First-principles data

| formula | space group | system | method | ΔH_sol(F on N site) [eV] | ΔH_sol(F on N site) at saturation [eV] | relaxation volume of F on the N site [Å^3] |
|---|---|---|---|---|---|---|
| YMoN2 | Pnma | dilute F solute | r²SCAN | -3.90 | 1.22 | 3.1 |
| InHf3N2 | P63/mmc, no. 194 | F at infinite dilution | r²SCAN | -2.59 | 2.40 | 5.3 |
| W2N3 | Cm | dilute F solute | r²SCAN | -1.51 | 1.85 | 1.4 |
| Hf11N12 | P-1, no. 2 | F at infinite dilution | r²SCAN | -1.76 | 2.95 | 3.0 |